Calculated properties

MgBa<sub>2</sub>B<sub>6</sub>O<sub>12</sub> in R-3 was studied in DFT (r2SCAN), where its wavenumber of the most intense infrared band equals 1428 1/cm, its integrated molar absorption coefficient of the strongest IR band equals 6487 km/mol, its total IR intensity equals 16423 km/mol and its frequency of the highest polar LO mode equals 1539 1/cm. Within r2SCAN+rVV10, K3PS4 in Pnma (at 300 K) is found to have a phonon thermal conductivity in the a direction inside one 100 nm grain of 0.53 W/(m·K), a κ<sub>L</sub> ∥ b (within one 100 nm grain) of 0.67 W/(m·K) and a lattice thermal conductivity along the c axis within a single 100 nm grain of 0.47 W/(m·K). Within DFT (r2SCAN), ordered MgSe<sub>0.2</sub>S<sub>0.8</sub> in I4/mmm is found to have a root-mean-square displacement of Mg along one axis at 298 K of 0.099 Å, a root-mean-square displacement of Se along one axis at 298 K of 0.080 Å and a root-mean-square displacement of S along one axis at 298 K of 0.083 Å. KBiSe2 in R-3m was studied in r2SCAN+rVV10 and r2SCAN, where its conduction-band Fröhlich electron–phonon coupling constant equals 1.24, its electron polaron stabilization energy equals 24 meV, its electron polaron effective mass equals 0.27 m_e, its hole–LO-phonon Fröhlich coupling α<sub>h</sub> equals 3.54, its polaronic binding energy of a hole equals 72 meV and its mean LO phonon frequency ω<sub>LO</sub> equals 19 meV.